First-principles data

(101)-oriented CdSbS2Br surface [C2/m], outermost layer S, subsurface S and Br, from the bulk band edges | r2SCAN | EA: 4.51 eV
(001)-oriented Bi3AsTe3 surface [P2_1/m], outermost layer Te, subsurface BiTe, from the bulk band edges | r2SCAN+rVV10 | EA: 4.54 eV